MnAu2(110) in I4/mmm, MnAu2 termination above MnAu2 by r²SCAN -> workfunction 4.62 eV
TiTaGe2Sb2(101) in P4mm, half a plane of Sb termination above Ge by r²SCAN -> workfunction 4.64 eV